With WC, we obtain for the Ta-Nb-Au compound Ta2Nb2Au [#12] (remark: doubtful: it includes the strain energy of another functional's geometry) an energy of mixing ΔE_mix (reference states: Ta4Au and Nb4Au, both in space group I4/m) of -0.398 meV atom⁻¹.